LDA predicts that trigonal In2Al4P3Sb3 (P3m1) has an elastic stiffness coefficient c33 of 126.2 GPa, an elastic stiffness coefficient c44 of 27.66 GPa, a VRH Poisson's ratio of 0.283 and a hardness (Vickers, empirical estimate) of 4.699 GPa.